Calculated properties

gas-phase reaction HfCl(OH)3 → HfCl(OH)2 + OH / a collision-limit estimate on ωB97M-V//PBE0-D3(BJ) (remark: not checked against measurements) / upper-bound log10 k(p→∞) at 200 °C, with k in s⁻¹ -42.4 / upper-bound log10 k(p→∞) at 300 °C, with k in s⁻¹ -32.0 / upper-bound log10 k(p→∞) at 400 °C, with k in s⁻¹ -24.7
the reaction CH3CHCH* → CH3CCH* + H* on Si-terminated PtSi(011) (axes b < a < c) / rev-vdW-DF2 (remark: this method missed its lab check) / activation energy (Ea) relative to the adsorbed reactant state 1.45 eV
a single Cu adatom on one layer of pseudomorphic Ru on Mo(110) / transition-state theory on PBEsol with r2SCAN+rVV10's prefactor (remark: not checked against measurements; the added element's arrangement is assumed; the prefactor is assumed, and may be tenfold off) / per-path rate constant for adatom exchange with a surface atom at 25 °C 0.00098 s⁻¹ / per-path rate constant for adatom exchange with a surface atom at 100 °C 1.3 s⁻¹ / per-path rate constant for adatom exchange with a surface atom at 250 °C 5000 s⁻¹ / per-path rate constant for adatom exchange with a surface atom at 400 °C 480000 s⁻¹
gaseous Si(NMe2)4 / PBE0-D3(BJ) / central-atom-to-ligand Si-N distance 1.720 Å / q(Si) of the central atom, IAO 1.48 e / q(Si) of the central atom from Bader analysis 3.15 e
wurtzite GaN alloyed with Zn and Mo at 12.5% and 4.17% of the cation sites, respectively, no applied stress, one SQS realization with cell contents Ga40Zn6Mo2N48 / r2SCAN meta-GGA (remark: not checked against measurements) / low-frequency dielectric constant for E ⊥ c, clamped cell 11.29 / static dielectric constant along c at fixed strain 13.39
gaseous Ta(SH)2⁻, triplet, anion of: bis(sulfanyl)tantalum / ωB97M-V//ωB97X-D3(BJ) (remark: the singlet is spin-contaminated, so the true gap is probably about twice this; a ground state's spin is unsure) / relative electronic energy of the singlet (triplet = 0) 0.30 eV
amorphous oxide of Ga and Zn in the atomic ratio 1:1, Zn atom (bonded to 4 O; 2.81 Å from the defect) at an O vacancy holding two H (charge +2; as one H on metal and a hydroxyl; the missing O was bonded to 2 Ga and 1 Zn; nearest metals Ga at 1.7 Å, Ga at 2.1 Å, Zn at 2.2 Å, Zn at 3.3 Å and Zn at 3.5 Å) / HSE06 on r2SCAN geometries (remark: such values missed their lab check; a learned potential made the glass) / ⁶⁷Zn C_Q 31.5 MHz
La in place of Hf paired with a vacancy of O at the 180° domain wall on (100) in polar orthorhombic (Pca21) HfO2, with the tetragonal pattern reversed and the polar layers in register, charge +1, defect at (0, 0, 0) and (0.25, -0.25, 0.25) of the non-polar parent's cell, 3-fold O site, one defect per 51 Å² of wall / PBEsol on r2SCAN+rVV10 geometries (remark: not checked against measurements; the defect's form is only metastable; the wall slides freely from some places; uncorrected for its images' field, which can attract the wall) / domain-wall binding energy of the defect (positive = bound) 1.363 eV
gas-phase reaction Zn(iPr-amd)(C2H5) → Zn(C2H5) + iPr-amd, iPr-amd: N,N'-diisopropylacetamidinate / r2SCAN+rVV10//PBE0-D3(BJ) (remark: not checked against measurements) / reaction enthalpy at 298 K 340.8 kJ/mol
bare Ru(0001) slab, Pt atom (bonded to 6 C, and to Ru of the surface) of intact adsorbed Pt(MeCp)Me3, adsorption density 0.99 nm⁻² / RPBE ΔSCF on r2SCAN+rVV10 geometries (remark: not checked against measurements; partly dissociated, with a bond stretched by over 18%; at best metastable, as a reacted form is lower; less sure for a transition metal in a compound) / core-level Pt 4f7/2 binding-energy shift (relative to Pt bonded to 8 C in gaseous Pt(MeCp)Me3, after adding the adsorbate-free surface's work function) -0.99 eV
antipolar Pbca HfO2 (210) slab in vacuum (12 cation layers), indices defined for lattice constants 10.0, 5.2, 5.0 Å, nothing adsorbed / PBEsol on r2SCAN+rVV10 geometries (remark: not checked against measurements) / surface formation energy (mean of both faces) 1.66 J m-2 / ΔE_tot w.r.t. the bulk P21/c phase 357.2 meV per cation / ΔE_bulk of the parent phase relative to the m-phase (P21/c) 42.3 meV per cation / magnitude of the vacuum-level offset between the two faces 0.00 eV
B2 TiRh in Pm-3m, r2SCAN structure / r2SCAN + spin-orbit coupling + Boltzmann transport with a constant mean free path (remark: the same calculation in r2SCAN missed its lab check; the lattice has imaginary phonons at 295 K in one or more functionals) / apparent Hall density at T = 295 K based on the magnitude of the average RH 6.73 ×10²² cm⁻³ / Hall mobility per nm of mean free path at 295 K 1.69 cm2/V·s
Cu2O(100) model of the Cu native oxide, with 5.6 bridging OH sites per nm², reaction H2 → H* + H*, 1.43 nm² slab cell, gas phase at 10 Pa / transition-state theory on rev-vdW-DF2//r2SCAN+rVV10 (remark: r2SCAN+rVV10 missed its lab check on barriers; a higher saddle may lie on the way; a lower path may exist; with estimated vibrations) / common logarithm of the forward reaction rate coefficient (per second, from the adsorbed state) at 250 °C -3.4
O-vacancy complex with 2 N in place of 2 neighboring O, near the interface between amorphous Al2O3 and the amorphous InGaZnO4 beneath it, within non-crystalline Al2O3, 5.1 Å from interface no. 1 / HSE06 hybrid DFT (remark: one site in one model) / total spin moment in charge state +3 1 Bohr magnetons / highest Hirshfeld atomic spin density, on N, q = +3 0.67 Bohr magnetons
gaseous Si(OSiH3), name: (siloxo)silicon / ωB97M-V//ωB97X-D3(BJ) (remark: not checked against measurements) / VIE 6.52 eV / AIE 6.05 eV / EA (vertical) 0.45 eV / adiabatic electron affinity 0.66 eV / negative-ion vertical detachment energy 0.89 eV
methylated a-SiO2 slab modeling SiOCH, bearing 2.8 Si-CH3 groups and 1.4 OH groups per nm², reaction Ru(tmm)(CO)3 → Ru(tmm)(CO)2* + CO (Ru(tmm)(CO)3 = tricarbonyl(trimethylenemethane)ruthenium) at a full inhibitor layer of acetic acid (bound by AcOH + OH* → C2H3O2* + H2O; 0.7 per nm²), 1.45 nm² slab cell, gas phase at 10 Pa / transition-state theory on optB88-vdW//r2SCAN+rVV10 (remark: not checked against measurements; one patch of a glass that a learned potential made; the slab may have a lower form; with estimated vibrations) / activation energy from the local Arrhenius slope for gaseous product desorption at 250 °C 0.16 eV / log10 k_des (k_des in s⁻¹) for the gaseous product at 250 °C 12.4
adsorbate-free Cu(111), one impact of a neutral 5 eV H atom, at normal incidence, aiming point 0.1 Å from the highest Cu atom, line of incidence 0.10 Å from surface Cu and 1.36 Å from Cu at a depth of 2.1 Å, substrate at 0 K, depths relative to the highest substrate atom, positive into the substrate / r2SCAN molecular dynamics (remark: one trajectory, not a mean; leaves out the loss to the electrons, which may be larger) / nearest-neighbor distance dNN of the projectile at 10.3 fs 2.13 Å
aqueous Si–Si hydrolysis of the silicon model cluster Si(SiH3)2(OH)–SiH3, associative pathway in pure water, 6 extra explicit H2O / ωB97M-V/C-PCM//B3LYP-D4 (remark: this method missed its lab check; in ωB97M-V/SMD it lies below a neighboring minimum, so is no barrier from that side) / relative Gibbs energy of the third transition state (hydrogen transfer, 25 °C, separated reactants = 0) 90.6 kJ/mol
diamond-cubic Ge, C(Ge), μi = μi(pure element) for every species / r2SCAN with HSE06 band edges (remark: an unsure finite-size correction; not checked against measurements) / formation energy (EF = Eg/2) 2.58 eV / lowest-formation-energy charge state at midgap 0.00 e
Y on the Hf sublattice paired with a missing O atom at the 180° ferroelectric domain wall on (010) in polar orthorhombic (Pca2₁) HfO2, same sign of tetragonal distortion in both domains, no polar-layer offset, defect of charge +1 at fractional coordinates (0, 0, 0) and (-0.25, -0.25, 0.25) of the paraelectric parent, 3-coordinated oxygen site, wall area 53 Å² per defect / PBEsol on r2SCAN+rVV10 geometries (remark: not checked against measurements; the wall slides freely from some places; uncorrected for its images' field, which can attract the wall) / domain-wall binding energy of the defect (positive = bound) 1.154 eV
amorphous In-Ga-Zn oxide (In:Ga:Zn = 4:2:3), In atom (bonded to 5 O at 2.06 to 2.20 Å), defect-free, quenched sample 1 / r2SCAN with semicore states (remark: such values missed their lab check, which had only other elements; a learned potential made the glass) / ¹¹⁵In C_Q -225 MHz
amorphous In-Ga-Zn oxide (In:Ga:Zn = 1:4:1), Ga atom (bonded to 4 O at 1.82 to 1.88 Å), defect-free, quenched sample 1 / r2SCAN meta-GGA (remark: such values missed their lab check; a learned potential made the glass) / ⁷¹Ga C_Q 18.5 MHz / electric field gradient asymmetry parameter 0.38
organosilicate glass (SiCOH) with two methyl groups to three Si (modelled as Si27C18O45H54), one Ne atom, at one cell's lowest site, centred 2.84 Å from the nearest atom of the undisturbed glass, closest contact Ne to H 2.85 Å / r2SCAN on r2SCAN+rVV10 geometries (remark: not checked against measurements; the glass is a bond-switching model) / solution energy E_sol (gas-phase reference, negative = bound) -0.06 eV
gas-phase dissociation La(iPrCp)2⁻ → La(iPrCp) + iPrCp⁻ / ωB97M-V//ωB97X-D3(BJ) (remark: not checked against measurements; a ground state's spin is unsure; spin-contaminated) / 0 K dissociation energy 2.95 eV